Calculated properties

formula, symmetry, functional, calculated largest gap near EF [eV], calculated HOMO-LUMO energy gap ΔEHL [eV]
M-type lutetium tantalate, C2/c, LC-ωPBE, 11.38, 11.38